Crystal; Case; Functional; Remark; Gibbs free energy change for forming the intermediate adduct from the separated reactants at 25 °C [kJ mol⁻¹]; Free energy of the product complex with respect to the isolated reactants at 25 °C [kJ mol⁻¹]
HF₂⁻-induced splitting of the B–O bond in the borosilicate glass model BF₂-OSi(OH)₃ under aqueous conditions; 3 additional explicit water molecules, 1 M etchant, associative mechanism; PBE0-D3(BJ)/SMD//B3LYP-D4; this method missed its lab check; -67.7; -80.0